Calculated properties

RbGaF<sub>3</sub> [P4/nmm, #129]
functional: hybrid DFT (HSE06)
theoretical lowest direct bandgap: 5.35 eV

rhombohedral KZn₄P₃(0001) surface [R3̄m, #166]
functional: DFT (r2SCAN)
surface energy σ: 0.54 J m-2

KAcS<sub>2</sub> [R-3m, #166]
functional: DFT (r2SCAN)
enthalpy of formation: -2.19 eV atom⁻¹

CoCuIn<sub>2</sub>Sn<sub>4</sub> [C2/m, #12]
functional: DFT (r2SCAN)
theoretical E<sub>gap</sub>: 0.00 eV

TlIn<sub>3</sub>(OH)<sub>8</sub>F<sub>4</sub> [P-1, #2]
functional: HSE06+D3
theoretical lowest direct bandgap: 3.65 eV
theoretical band gap including spin-orbit coupling: 3.63 eV
D<sub>calc</sub>: 4.96 g/cc
E<sub>hull</sub> (compound itself excluded from the hull): 8 meV atom⁻¹

ScAl<sub>7</sub>O<sub>12</sub> [R3, #146]
functional: DFT (r2SCAN)
total magnetic moment per atom: 0.00 μB per atom

Sr2Pb6La4V5S22 [P-1], orbitals: La Pb S Sr V
functional: r2SCAN+rVV10
monolayer CBM La(s) fraction: 0.00 %
La d character at the conduction band minimum of the free-standing monolayer: 1 %
share of La f at the bottom of a free layer's empty states: 0.00 %
monolayer CBM Pb(s) fraction: 0.00 %
Pb p contribution to the monolayer conduction band minimum: 0.00 %
monolayer CBM S(s) fraction: 1 %

L12 HfAl<sub>3</sub>
functional: DFT-PBEsol
total magnetic moment per atom: 0.00 μB per atom

NiHf(BO<sub>3</sub>)<sub>2</sub> [C2/c, #15]
functional: r2SCAN+U
shear modulus G: 93 GPa
E-modulus: 240 GPa

Th<sub>3</sub>As<sub>3</sub>Te [R3c, #161]
functional: DFT (r2SCAN)
volume: 26.5 Å³/atom

BaCe<sub>2</sub>ZrN<sub>4</sub> [Cmmm, #65]
functional: DFT (r2SCAN)
remark: the magnetic order is undecided
total magnetic moment per atom: 0.18 μB per atom

Ac2SiCl2 [P-3m1]
functional: r2SCAN+rVV10
total magnetic moment per atom: 0.00 μB per atom

ZnPdF<sub>6</sub> [R-3, #148]
functional: r2SCAN+rVV10
enthalpy of formation: -1.93 eV atom⁻¹

monoclinic W₄MoCrZn₆Al₁₂ [Pm]
functional: r2SCAN+rVV10
volume: 14.3 Å³/atom

GdTiTaO<sub>6</sub> [P2<sub>1</sub>/c, #14]
functional: DFT (r2SCAN)
D<sub>calc</sub>: 7.42 g/cc
E<sub>hull</sub> (compound itself excluded from the hull): 8 meV atom⁻¹
cohesive energy: 7.20 eV atom⁻¹

Zn5SbO7F [Pmn21]
functional: hybrid DFT (HSE06)
total magnetic moment per atom: 0.00 μB per atom